Computed values

- Sb2Sc5Te2 [#64]: r²SCAN+rVV10 magnetic moment 0.00 μB/atom
- Ta4Al2C3 [P-3m1]: r²SCAN magnetic moment 0.00 μB/atom